Calculated properties

DD-PBE0 on HSE06 geometries gives the Nb$_{\mathrm{Zr}}$–Sc$_{\mathrm{Zr}}$ complex in baddeleyite (zirconium dioxide) (charge +1, spin 1/2, about C1 symmetry, nucleus: O with 3 Zr at 2.06 to 2.23 Å, 2.61 Å from the atom with the most spin) (remark: a lower, rearranged state exists) a ¹⁷O hyperfine coupling (A$_{xx}$ + A$_{yy}$ + A$_{zz}$)/3 of -15.7 MHz, a uniaxial hyperfine constant b of the oxygen-17 nucleus (A∥ = a + 2b) of -15.0 MHz, a nuclear quadrupole coupling constant of ¹⁷O of -1.93 MHz and a site spin magnetisation (Voronoi-cell integration) of 0.088 electrons. LDA on r²SCAN+rVV10 geometries gives a short-circuited metal-ferroelectric-metal capacitor with (001)-oriented Pca21 Hf$_{0.5}$Zr$_{0.5}$O$_{2}$ and RuAl(110) electrodes (film 8 cation planes thick, ordered alloy, RuAl (CsCl type) coherently strained to the film, abrupt single-domain model, polarization relative to cubic fluorite, top interface with 1/2 O added per outermost cation, polarized toward the top interface) (remark: not checked against measurements) a Δ(E$_{CBM}$ − E$_{F}$) at the top interface relative to the stoichiometric termination of 0.00 eV. PBEsol gives the band of the rock of CH3 bonded to Si (the 2nd highest in wavenumber of 3 such; one mode per cell) at the reacting site before the step O-H* + HfCl4 → O-HfCl3* + HCl on α-cristobalite SiO$_{2}$(101) surface with 2.4 trimethylsiloxy and 2.4 OH groups per nm² (lateral cell size 1.6 nm²) (remark: not checked against measurements; one of several forms of this termination; less sure, as it couples to atoms that were held; rough, from few k-points) an IR intensity per cell summed over both in-plane directions of 0.9 km/mol. ωB97M-V/SMD//B3LYP-D4 predicts that Si–N bond cleavage by aqueous HF$_{2}$⁻ in the silicon nitride cluster model SiF$_{3}$-N(SiH$_{3}$)$_{2}$ (6 additional explicit H₂O, etchant at 1 mol L⁻¹, associative reaction path) (remark: this method missed its lab check; rough, as its top isn't a saddle; ωB97M-V's Si-N barriers are far below those from measured etch rates) has a Gibbs free energy barrier at 25 °C (largest rise from the reactants or any preceding minimum) of 38.2 kJ mol⁻¹, a log10 k (Eyring, per bond, k in s⁻¹, 25 °C, 1 M etchant) of 6.1 and a log_10 of the per-bond second-order Eyring rate constant (M⁻¹ s⁻¹) at 25 °C in the dilute limit of 6.1.